First-principles data

According to PBEsol on HSE06 geometries, Mg on Zn's site next to interstitial F in InGaZnO4 (P2/m) (Ga and Zn ordered in rows, charge 0, spin 1/2, about C1 symmetry, nucleus: Zn with 5 O at 1.96 to 2.08 Å, 2.08 Å from the atom with the most spin) (remark: a lower, rearranged state exists) has a quadrupole coupling constant of ⁶⁷Zn of -12.3 MHz and a net unpaired spin inside the atomic Voronoi polyhedron of 0.017 electrons. According to DFT-HSE06, Cu on the Zn site paired with a vacant Zn site in wurtzite zinc monoxide (P6₃mc, hexagonal) (charge 0, spin 3/2, about C1 symmetry, nucleus: Zn with 4 O at 1.94 to 2.01 Å, 3.18 Å from the atom with the most spin) (remark: sensitive to the k-mesh) has a quadrupole coupling constant of ⁶⁷Zn of 16.5 MHz, a nuclear quadrupole coupling asymmetry η of 0.22, a net unpaired spin inside the atomic Voronoi polyhedron of 0.009 electrons, a net s-electron spin within the atom's projector augmented-wave sphere of -0.005 electrons, an integrated p spin density inside the atomic PAW sphere of -0.005 electrons and a N_d↑ − N_d↓ in the atom's PAW sphere of 0.020 electrons.